Computed values

LAK run on Nb on Hf's site in a stack of monoclinic HfO2(010) between TiN(001) electrodes with 3.7 more O per nm², 2.9 Å from the outermost electrode plane at interface 1, site bonded to 6 O, 9.4×10¹³ cm⁻² (remark: one site in one model) finished: Bader electrons gained by the electrode from the defect = 0.41, Bader charge on Nb = 2.89 e